Calculated properties

formula  space group  case  method  remark  result
orthorhombic Cd2 Hg1 S1 Se2  Cmc21  (010) face, t_film = 3.7 Å  r²SCAN+SOC  doubtful: it includes the strain energy of another functional's geometry  specific surface energy 0.2 J/m²
hexagonal Au3 Ba1 Ga2  P6/mmm  neutral H in an interstitial position, 36 atoms per supercell  r²SCAN  -  average DOS within approximately ±0.4 eV of the Fermi level 0.390 states/eV per atom
orthorhombic Ca1 Ir1 Pt1 Sn4 Sr1  Amm2  -  HSE06  -  average DOS within approximately ±0.4 eV of the Fermi level 0.299 states/eV per atom; Sr2IrPtSn4–Ca2IrPtSn4 mixing energy (Amm2 endmembers as reference) 4.734 meV/atom
rhombohedral Co1 S2 Te1  R-3m  P substituting for S, 25% P doping  optB86b-vdW  -  average DOS within approximately ±0.4 eV of the Fermi level 0.634 states/eV per atom